Computed values

At the DFT-PBEsol level, the point defect Mg_In (next to 1 P and 3 Sb) in rhombohedral ordered In0.4Al0.6P0.6Sb0.4 (R3m) (1 in every 8 substituted) (remark: doubtful: the moment doesn't fit the electron count, so bands are partly filled on this k-mesh) shows a net spin moment of the cell of 0.555 μB and a largest spin moment on one atom of 0.062 μB.

According to DFT-r2SCAN, the (110) tetragonal Pb3Sn2SeTe4 surface (I4/mmm) (slab thickness = 9.5 Å) has a calculated band gap of 0.65 eV.

According to DFT-HSE06, the point defect Fe_Cu in cubic PdCu4In (F-43m) (1 in every 16 substituted) has a density of states within about 0.4 eV of the Fermi level of 0.276 states/eV per atom, a spin polarisation near the Fermi level of -4.62 %, a net spin moment of the cell of 3.45 μB and a largest spin moment on one atom of 3.473 μB.

At the MGGAC level, orthorhombic ordered WAl0.5In0.5O4 (Pmmm) shows a density of states within about 0.4 eV of the Fermi level of 0.285 states/eV per atom.

According to mBEEF, monoclinic Nb3Mo5CN7 (Pm) has a density of states within about 0.4 eV of the Fermi level of 0.287 states/eV per atom.

At the DFT-r2SCAN level, tetragonal HfTaNb2Ni4Si8 (I4mm) (remark: doubtful: it includes the strain energy of another functional's geometry) shows an energy of mixing from HfNbNi2Si4 and TaNbNi2Si4 in the P4mm structure of 2.846 meV/atom.

According to DFT-HSE06, the point defect Re_Pt in rhombohedral PtCoO2 (R-3m) (1 in every 7 substituted) has a density of states within about 0.4 eV of the Fermi level of 0.097 states/eV per atom, a spin polarisation near the Fermi level of -8.71 %, a net spin moment of the cell of 2.227 μB and a largest spin moment on one atom of 1.405 μB.

According to DFT-PBEsol, orthorhombic Sc2Ga3AlN6 (Cmmm) has a mean electron effective mass of 0.26 m_e.

According to DFT-r2SCAN, rhombohedral Bi2Sb2Te3 (R-3m) has a formation energy of -0.09 eV/atom.

At the MVS level, monoclinic TaMo3Si2Ge6 (Pm) shows a density of states within about 0.4 eV of the Fermi level of 0.199 states/eV per atom.

According to DFT-r2SCAN, the point defect Co_Pt in tetragonal Zr4PtCu (P4/mmm) (1 in every 4 substituted) has a density of states within about 0.4 eV of the Fermi level of 0.684 states/eV per atom, a spin polarisation near the Fermi level of -2.21 %, a net spin moment of the cell of 1.076 μB and a largest spin moment on one atom of 1.629 μB.

According to DFT-r2SCAN, the point defect Mn_In in B2 PdIn (1 in every 16 substituted) (remark: doubtful) has a substitution energy of -0.07 eV.